Within DFT (PBEsol), a neutral indium vacancy defect in cadmium indium aluminum oxide (CdInAlO4) [R3m] (vs. pure elements, 28 atoms/cell) is found to have a defect formation enthalpy ΔHf of 8.49 eV.
Within DFT (LDA), the (110) surface of zinc-blende InSb [F-43m] (11.6 Å film) is found to have a theoretical minimum direct band gap of 0.536 eV. Measurements on bulk InSb (ZnS type, F-43m) find a band gap of 0.17 eV (298 K).
The (110) surface plane of Ti2MoAl intermetallic [Fm-3m] (d_slab = 4.4 Å) was studied in DFT (PBE) (remark: doubtful: it includes the strain energy of another functional's geometry), where its specific surface energy equals 2.10 J m-2.
Ge2HfSiN4O2 [P1] was studied in SevenNet-l3i5 (machine-learned potential) (remark: doubtful: the cell and its end members may not have kept one structure), where its energy relative to the composition-weighted average of GeSiN2O and GeHfN2O in their Cm forms equals 33.45 meV/atom.
An ultrathin sheet of ordered Hf0.25Zr0.5Ti0.25S2 was studied in hybrid DFT (HSE06) (remark: doubtful: it includes the strain energy of another functional's geometry), where its enthalpy of mixing from the two-dimensional end members Hf3TiS8 and Zr3TiS8 of the same structure type equals -0.080 meV/atom.
A neutral carbon vacancy defect in Si4GeC3 [P-43m] (supercell size: 32 atoms) was studied in DFT (PBE), where its average outward displacement of the defect's nearest neighbors equals 0.085 Å and its largest host-atom relaxation distance equals 0.424 Å.
Within MACE-MPA-0+D3(BJ) (machine-learned potential), a neutral Hf-on-Ti antisite (site 1 of 2) in HfZrTi2O8 [Pm] (24-atom cell, from the pure elements) is found to have a defect formation enthalpy ΔHf of -1.21 eV.
Ge3Si2C [Imm2] was studied in DFT (PBEsol), where its electronic density of states near the Fermi level (within about 0.2 eV) equals 0.101 states/eV per atom.
A neutral arsenic antisite on the tin site (next to 6 As) in ordered SnAs0.75P0.25 [Pm-3m] (vs. pure elements, 32 atoms/cell) was studied in DFT (r2SCAN) (remark: doubtful), where its defect formation enthalpy ΔHf equals 0.44 eV.
A neutral molybdenum vacancy defect (next to 3 Se and 3 Te) in ordered MoSe1.5Te0.5 [P3m1] (vs. pure elements, 24 atoms/cell) was studied in r2SCAN+rVV10 (remark: doubtful: it includes the strain energy of another functional's geometry), where its defect formation enthalpy ΔHf equals 4.00 eV.
Within DFT (LDA), the (100) surface plane of scandium aluminum nitride (Sc5AlN6) [C2/m] (d_slab = 20.1 Å) (remark: doubtful: it includes the strain energy of another functional's geometry) is found to have a specific surface energy of 1.45 J m-2.
Within hybrid DFT (HSE06), an antimony-for-sulfur substitution in HfSSe [P-3m1] (1/8 substitution) (remark: doubtful) is found to have a M_tot per cell of 0.000 μB and a largest on-site spin moment of 0.000 μB.
Within r2SCAN+SOC, a neutral mercury antisite on the zinc site in Hg3Zn3Se3Te2S [P31m] (vs. pure elements, 36 atoms/cell) (remark: doubtful: it includes the strain energy of another functional's geometry) is found to have a defect formation enthalpy ΔHf of 0.95 eV.
Within rev-vdW-DF2, the (11-20) surface plane of HfTaCN [R3m] (d_slab = 9.5 Å) is found to have a WF of 3.80 eV.
A sheet of Bi2InSbS6 [Cm] (2 layers) was studied in HSE06@PBE (remark: doubtful), where its E_vac − E_VBM equals 6.64 eV.
The (010) surface plane of ordered CuIn0.5Al0.5O2 [C2/m] (d_slab = 4.6 Å) was studied in DFT (PBEsol), where its mean NN distance equals 1.845 Å, its distance between the top and bottom atomic planes of the slab equals 3.256 Å and its shortest interatomic distance equals 1.759 Å.